A surface O atom (bonded to Si, and to Si of the adsorbate; 0.5 Å below the adsorbate-free surface's top heavy atom) beside the adsorbed product of the step O-H* + SiH3(NSi2H6) → O-SiH2(NSi2H6)* + H2 on amorphous SiO2 with 4.1 OH per nm² (coverage 0.69 per nm²) was studied in r2SCAN+rVV10 (remark: one small patch, and a learned potential made the glass; the surface is metastable, as it has a lower form; the product may have lower forms), where its r(O-Si) equals 1.61 Å and its oxygen–silicon bond distance to the adsorbate equals 1.64 Å.